crystal  symmetry  method  remark  V/N [Å^3/atom]
Ti₆ZnBi₂  P-62m  PBEsol  -  18.3
B20 CrGe  P2₁3  HSE06  doubtful: the cells may be in different spin or electronic states, so their differences needn't come from the stated change  16.1